With r²SCAN+rVV10, we obtain for amorphous Bi50Zr41Hf9 oxide (remark: a learned potential made the glass) a volumetric mass density of 7.556 g cm⁻³, a Young's modulus of 82.0 GPa, a ⟨CN_cation⟩ of 5.85, an average bond length of 2.201 Å and an energy of formation of -2.58 eV/atom.
Calculations on a-La2O3-TiO2 (molar ratio 60:40) with r²SCAN with HSE06's shift (remark: a learned potential made the glass) yield a computed optical band gap (Tauc) of 4.72 eV and a RI at 633 nm of 2.105.